DFT results

When SiF(ads) on Mo(321) (1.11 nm² surface supercell) is calculated with rev-vdW-DF2, the work function for an areal density of 7.2 adsorbates per nm² is 6.38 eV, the Bader net charge per adsorbed species (mean) at 7.2/nm² is -0.25 e, the work function for an areal density of 9.0 adsorbates per nm² is 6.50 eV, the Bader net charge per adsorbed species (mean) at 9.0/nm² is -0.20 e, the work function for an areal density of 10.8 adsorbates per nm² is 6.74 eV and the Bader net charge per adsorbed species (mean) at 10.8/nm² is -0.17 e.

When an inhibitor layer of aniline (bound by aniline → C6H6N* + ½ H2) on bare Cu(111) (1.48 nm² cell, 0.7 molecules per nm²) is calculated with r2SCAN+rVV10, the electron work function is 4.31 eV.

We ran DFT-r2SCAN on a free-standing 2.35 nm thick (10-10) film of Ru (P63/mmc) (20 atomic layers, both faces Ru-terminated and cut 0.78 Å above the next layer) (remark: this method missed its lab check on elements' work functions; magnetic here, unlike the bulk, perhaps spuriously) and found that its Φ is 4.76 eV.

We ran rev-vdW-DF2 on an adlayer of MeCp on Al/Sc-terminated Al3Sc(111) (2.03 nm² surface supercell) (remark: the surface itself rearranges) and found that its work function for an areal density of 3.9 adsorbates per nm² is 3.75 eV and its Bader net charge per adsorbed species (mean) at 3.9/nm² is -0.69 e.

When the clean Pt(111) surface after uptake of 3.7 I atoms/nm² (surface unit cell of 0.80 nm²) is calculated with RPBE//r2SCAN+rVV10 (remark: r2SCAN+rVV10 missed its lab check on level shifts; r2SCAN+rVV10's magnetism here may be an artefact), the WF is 4.24 eV and the change in work function from the unmodified surface is -1.26 eV.

We ran DFT-r2SCAN on a substrate-free layer, 1.14 nm thick, parallel to the (100) plane of Rh (Fm$\bar{3}$m) (6 layers of atoms, upper face decorated with ordered hydrogen adatoms at an areal density of 6.9 nm⁻²) (remark: this method missed its lab check on elements' work functions) and found that its average work function of the top and bottom surfaces is 5.25 eV.

When initially bare Ir(111), after adsorbing 1.3 Cl per nm² (0.76 nm² cell) is calculated with RPBE//r2SCAN+rVV10 (remark: r2SCAN+rVV10 missed its lab check on level shifts), the WF is 5.10 eV and the change in work function from the unmodified surface is -0.26 eV.

When a freestanding [100]-oriented nanowire, 0.59 nm in diameter, of titanium nitride TiN (Fm$\bar{3}$m) (12-atom Ti$_6$N$_6$ repeat unit) is calculated with PBEsol on rescaled r2SCAN geometries (remark: this method missed its lab check on elements' work functions), the Φ is 2.74 eV.

When an Hf adatom on suspended graphene with a V$_4$ vacancy (a C atom plus its three nearest neighbours) (adsorption minimum, periodically repeated 68-atom sheet) is calculated with r2SCAN+rVV10, the electron work function at the surface on the atom's side is 4.24 eV.

When a substrate-free layer, 0.7 nm thick, parallel to the (110) plane of intermetallic TiAl (P4/mmm) (hkl in the 4-atom cell basis, number of atomic layers = 5, both surfaces terminated by Al) is calculated with DFT-r2SCAN (remark: this method missed its lab check on elements' work functions; magnetic here, unlike the bulk, perhaps spuriously), the Φ is 4.11 eV.

We ran r2SCAN+rVV10 on pseudomorphic Zn on Nb(110) (3 monolayers) and found that its electron work function is 4.60 eV, its min. distance, first deposited layer to substrate niobium atoms is 2.75 angstrom, its average Bader charge of the first-layer atoms is -0.23 e and its unsigned Hirshfeld spin moment per atom in the outermost layer is 0.00 μB.

We ran rev-vdW-DF2 on an adlayer of atomic P on Si-terminated MnP-type RhSi(011) (axes b < a < c) (1.58 nm² cell) (remark: at best metastable in rev-vdW-DF2) and found that its work function for an areal density of 16.4 adsorbates per nm² is 4.85 eV and its Bader net charge per adsorbed species (mean) at 16.4/nm² is -0.10 e.

We ran PBEsol on rescaled r2SCAN geometries on a freestanding [100]-oriented nanowire, 0.59 nm in diameter, of titanium silicide TiSi (Pnma) (12-atom Ti$_6$Si$_6$ repeat unit) (remark: this method missed its lab check on elements' work functions; partly reconstructed from the ideal cut; counted from a Fermi level inside its gap) and found that its Φ is 3.77 eV.

We ran RPBE on rescaled r2SCAN geometries on a free-standing 0.46 nm thick (111) film of W (Im-3m) (5 atomic layers) (remark: this method missed its lab check on elements' work functions) and found that its Φ is 3.84 eV.

We ran rev-vdW-DF2 on SiH$_3$(ads) on Ni(111) (0.85 nm² surface supercell) and found that its work function for an areal density of 4.7 adsorbates per nm² is 4.31 eV and its Bader net charge per adsorbed species (mean) at 4.7/nm² is 0.17 e.

We ran rev-vdW-DF2 on an adlayer of EtCp on Al/Ir-terminated IrAl(110) (1.02 nm² cell) and found that its work function for an areal density of 1.0 adsorbates per nm² is 4.32 eV, its Bader net charge per adsorbed species (mean) at 1.0/nm² is -0.40 e, its work function for an areal density of 2.0 adsorbates per nm² is 4.03 eV, its Bader net charge per adsorbed species (mean) at 2.0/nm² is -0.42 e, its work function for an areal density of 2.9 adsorbates per nm² is 3.60 eV and its Bader net charge per adsorbed species (mean) at 2.9/nm² is -0.43 e.